{"formula": "EuCd2", "sg": "Imma", "xc": "r2SCAN meta-GGA", "field gradient Vzz (Eu) [×10²¹ V/m²]": 2.18, "field gradient's asymmetry (Eu)": 0.30, "quadrupole coupling size (Eu) [MHz]": 47.7, "highest NQR line (Eu) [MHz]": 14.1, "field gradient Vzz (Cd) [×10²¹ V/m²]": 8.22, "field gradient's asymmetry (Cd)": 0.31}
{"formula": "ordered SrSe0.25S0.75", "sg": "P4/mmm", "xc": "r²SCAN+rVV10", "field gradient Vzz (Se) [×10²¹ V/m²]": 1.25, "field gradient's asymmetry (Se)": 0.00}